Computed values

PBE gives a (1 0 0)-oriented surface of BaPbSn<sub>2</sub>O<sub>6</sub> [I-42m, tetragonal] (8.8 Å film) a conduction band minimum below the vacuum level of 4.71 eV.